Crystal & Case & Theory & Remark & ⁶⁷Zn C_Q [MHz] \\
\hline
a-Ga-Zn-O (cation ratio Ga:Zn = 1:5) & Zn atom (bonded to 5 O; 2.64 Å from the defect) at interstitial H (charge +1; as a hydroxyl; nearest metals Zn at 2.4 Å, Zn at 2.5 Å, Zn at 2.5 Å, Zn at 2.6 Å and Zn at 2.8 Å) & HSE06 on r2SCAN geometries & such values missed their lab check; a learned potential made the glass; includes a lasting rearrangement of the glass & 10.5 \\